1. YAuTe2 (No. 8): r2SCAN+rVV10 d<sub>NN</sub>(Au–Te) 2.73 Å, d<sub>NN</sub>(Y–Au) 2.99 Å, d<sub>NN</sub>(Y–Te) 2.99 Å
2. Cl<sub>5</sub>H<sub>4</sub>K (I4<sub>1</sub>/a): DFT (r2SCAN) d<sub>NN</sub>(H–Cl) 1.34 Å, d<sub>NN</sub>(K–Cl) 3.29 Å
3. Ni2S3 (R-3c): DFT (r2SCAN) (remark: metallic, and in good metals electrons carry most of the heat) B/G 2.15, v<sub>l</sub> 6.11 km/s, sound velocity v<sub>T</sub> (shear mode) 3.28 km/s, average speed of sound 3.66 km/s, Debye temperature 443 K, glass limit of κ<sub>lat</sub> 1.2 W/(m K)
4. Ga<sub>2</sub>MgPd<sub>8</sub> (C2/m): DFT (r2SCAN) Pd-4d N(E<sub>F</sub>) per eV per Pd atom 0.28, Ga-4s N(E<sub>F</sub>) per eV per Ga atom 0.078, Ga-4p N(E<sub>F</sub>) per eV per Ga atom 0.28
5. AgI<sub>8</sub>Np<sub>2</sub> (C2/m): r2SCAN+rVV10 g(E<sub>F</sub>) 0.33 per eV per atom
6. Na<sub>2</sub>Cu<sub>3</sub>(SeO<sub>3</sub>)<sub>4</sub>·4H<sub>2</sub>O (P2<sub>1</sub>/c): r2SCAN+U d<sub>NN</sub>(H–O) 0.98 Å, d<sub>NN</sub>(Se–O) 1.68 Å, d<sub>NN</sub>(Cu–O) 1.95 Å, d<sub>NN</sub>(Na–O) 2.33 Å
7. Ba<sub>8</sub>Mg (I4/mmm): DFT (r2SCAN) atomic volume 60.9 Å³/atom
8. Y2NiP2 (P63/mmc): DFT (r2SCAN) d<sub>NN</sub>(Ni–P) 2.27 Å, d<sub>NN</sub>(Y–P) 2.81 Å
9. Ga<sub>2</sub>Nb<sub>2</sub>Sc (P4/mbm): DFT (r2SCAN) Sc 3d electron count per atom (filled states) 1.8, centroid of the occupied Sc 3d PDOS (E<sub>F</sub> = 0) -1.21 eV, Nb 4d electron count per atom (filled states) 4.4, centroid of the occupied Nb 4d PDOS (E<sub>F</sub> = 0) -1.55 eV, Ga 4s electron count per atom (filled states) 1.0, centroid of the occupied Ga 4s PDOS (E<sub>F</sub> = 0) -6.74 eV
10. Cu<sub>3</sub>Y<sub>5</sub> (P4/mmm): DFT (r2SCAN) wavelength of the dip in reflectivity 400 nm, reflectance at the dip minimum 31 %
11. LaPdIn6 (P4/mmm): DFT (r2SCAN) EFG V<sub>zz</sub> (La) 5.86 ×10²¹ V/m², electric field gradient asymmetry η at the lanthanum nucleus 0.00, unsigned quadrupole coupling constant (QCC) of La 29.2 MHz, maximum lanthanum nuclear quadrupole resonance (NQR) frequency 6.25 MHz
12. BiCuO<sub>8</sub>W<sub>2</sub> (P-1): DFT (r2SCAN) 11 component of the elastic stiffness tensor in Voigt notation 162 GPa, 12 component of the elastic stiffness tensor in Voigt notation 86.3 GPa, 13 component of the elastic stiffness tensor in Voigt notation 49.1 GPa, 22 component of the elastic stiffness tensor in Voigt notation 220 GPa, 23 component of the elastic stiffness tensor in Voigt notation 77.5 GPa, 33 component of the elastic stiffness tensor in Voigt notation 110 GPa